Simulation summary

## KRhO2 (Fd-3m)
DD-r²SCANH results
computed band gap: 3.05 eV